DFT results

HSE06 predicts that Re on Al's site in InAl3P4 (P-43m) (an ordered alloy) has a closest rhenium–phosphorus distance, charge state +2 of 2.30 Å, a Δr(Re) from the lattice site, q = +2 of 0.02 Å, a closest rhenium–phosphorus distance, charge state +1 of 2.31 Å, a Δr(Re) from the lattice site, q = +1 of 0.01 Å, a closest rhenium–phosphorus distance, charge state 0 of 2.31 Å and a Δr(Re) from the lattice site, q = 0 of 0.01 Å.